Calculated properties

We ran r2SCAN on the complex formed by a Mg-on-Si substitution and an O-site vacancy (MgSi–VO) in α-quartz silicon(IV) oxide (M<sub>tot</sub> = 1 μ_B at q = -1, M<sub>tot</sub> = 0 μ_B at q = -2, metastable state at q = -2) (remark: this method missed its lab check) and found that its transition level above valence band (-1/-2) is 4.49 eV and its transition level below conduction band (-1/-2) is 2.12 eV.
We ran r2SCAN+rVV10//rev-vdW-DF2 on the decomposition of chemisorbed or physisorbed CH<sub>4</sub> to surface-bound CH<sub>3</sub> and H on Al/Ru-terminated RuAl(110) (remark: the same calculation in rev-vdW-DF2 missed its lab check; the slab's lower magnetic state isn't used) and found that its activation barrier from the adsorbed reactant is 0.60 eV and its energy of the transition state relative to the gas-phase reactant is 0.35 eV.